First-principles data

When an O vacancy in amorphous In-Ga-Zn oxide (In:Ga:Zn = 10:1:1) (177-atom sample no. 2) is calculated with HISS + transition-state theory with r2SCAN prefactors (remark: a learned potential made the glass; not checked against measurements), the log10 D (cm²/s) at 100 °C, q = +2 is -20.4 and the log10 D (cm²/s) at 200 °C, q = +2 is -16.6.

When H_i defect in amorphous In-Sn-Zn oxide, cation ratio In:Sn:Zn = 1:1:1 (150-atom sample no. 3) is calculated with DD-PBE0 + transition-state theory with r2SCAN prefactors (remark: a learned potential made the glass; the activation energy is too high, to judge by measurements on In-Ga-Zn oxides), the log10 D (cm²/s) at 100 °C, q = +1 is -16.6, the log10 D (cm²/s) at 200 °C, q = +1 is -13.8, the log10 D (cm²/s) at 300 °C, q = +1 is -11.9 and the log10 D (cm²/s) at 400 °C, q = +1 is -10.6.

When H_i defect in amorphous In-Ga-Zn oxide, cation ratio In:Ga:Zn = 4:1:1 (mean over samples) is calculated with HISS + transition-state theory with r2SCAN prefactors (remark: a learned potential made the glass; the activation energy is too high, to judge by measurements), the log10 D (cm²/s) at 100 °C, q = +1 is -20.8, the log10 D (cm²/s) at 200 °C, q = +1 is -16.7 and the log10 D (cm²/s) at 300 °C, q = +1 is -14.0.

When a-In2O3 containing one V_O (180-atom sample no. 2) is calculated with DD-PBE0 + transition-state theory with r2SCAN prefactors (remark: a learned potential made the glass; not checked against measurements; corrected for the glass's own relaxation), the log10 D (cm²/s) at 100 °C, q = +2 is -18.5, the log10 D (cm²/s) at 200 °C, q = +2 is -14.8, the log10 D (cm²/s) at 300 °C, q = +2 is -12.3 and the log10 D (cm²/s) at 400 °C, q = +2 is -10.6.

We ran HISS + transition-state theory with r2SCAN prefactors on interstitial H in amorphous In-Ga-Sn-Zn oxide (In:Ga:Sn:Zn = 2:1:1:2) (145-atom sample no. 3) (remark: a learned potential made the glass; the activation energy is too high, to judge by measurements on In-Ga-Zn oxides) and found that its log10 D (cm²/s) at 100 °C, q = +1 is -16.0, its log10 D (cm²/s) at 200 °C, q = +1 is -12.9, its log10 D (cm²/s) at 300 °C, q = +1 is -11.0 and its log10 D (cm²/s) at 400 °C, q = +1 is -9.6.

We ran HISS + transition-state theory with r2SCAN prefactors on H_i in a-In-Zn-O (In:Zn = 1:2) (156-atom sample no. 7) (remark: a learned potential made the glass; the activation energy is too high, to judge by measurements; corrected for the glass's own relaxation) and found that its log10 D (cm²/s) at 100 °C, q = +1 is -15.2, its log10 D (cm²/s) at 200 °C, q = +1 is -12.3, its log10 D (cm²/s) at 300 °C, q = +1 is -10.5 and its log10 D (cm²/s) at 400 °C, q = +1 is -9.2.

We ran HSE06 + transition-state theory with r2SCAN prefactors on H_i in a-Ga-Zn-O (Ga:Zn = 1:5) (150-atom sample no. 7) (remark: a learned potential made the glass; the activation energy is too high, to judge by measurements) and found that its log₁₀ D_eff (cm² s⁻¹) at 200 °C, accounting for trapping in charge state -1, with the Fermi level at the conduction-band minimum is -15.1.

We ran HISS + transition-state theory with r2SCAN prefactors on H_i in a-In-Ga-O (In:Ga = 1:2) (mean over samples) (remark: a learned potential made the glass; the activation energy is too high, to judge by measurements) and found that its log10 D (cm²/s) at 100 °C, q = +1 is -20.1, its log10 D (cm²/s) at 200 °C, q = +1 is -16.1, its log10 D (cm²/s) at 300 °C, q = +1 is -13.5 and its log10 D (cm²/s) at 400 °C, q = +1 is -11.7.